| Crystal | Space group | System | Functional | Result |
|---|---|---|---|---|
| SnGe2Si5 | I-42m, No. 121 | Sb incorporated on the Si sublattice (Sb_Si) (next to 4 Si), 1 in 25 | HLE17 | computed largest gap near E_F 0.968 eV; computed energy separation between the highest filled and lowest empty states 0.000 eV |
| titanium nickel germanide (Ti4NiGe3) | I4/mcm, No. 140 | - | HSE06 hybrid DFT | magnetic moment per atom 0.46 μB/atom |
| Ru3CoAl4 | I4/mmm | (100) surface, 6.2 Å film | HSE06 hybrid DFT | near-Fermi-level density of states (DOS, window half-width ≈ 0.2 eV) 0.249 states/eV per atom; spin polarization P close to the Fermi level 5.29 %; maximum local spin moment 1.946 μ_B |
| Cr2Pd4AgAu intermetallic | I4/mmm, No. 139 | - | DFT (PBEsol) | bulk elastic modulus 173 GPa |
| CoAl3 intermetallic | P42/mnm, No. 136 | neutral Al vacancy (V_Al) (2-fold site), 32-atom cell | DFT-LDA | near-Fermi-level density of states (DOS, window half-width ≈ 0.4 eV) 0.342 states/eV per atom |
| Mg2AuAg intermetallic | Fm-3m, No. 225 | (110) face, 4.6 Å film | r2SCAN meta-GGA | vacuum work function 3.82 eV |
| Al7P2As3Sb2 | R3m | neutral Al-on-As antisite (site 1 of 3), 56-atom cell | r2SCAN meta-GGA | mean radial displacement of the defect's first coordination shell (positive outward) 0.099 angstrom; maximum atomic displacement in the host lattice 0.139 angstrom |
| InAt3 | C2/m, No. 12 | two-dimensional crystal, 2 layers | DFT-LDA | ionization energy 5.99 eV |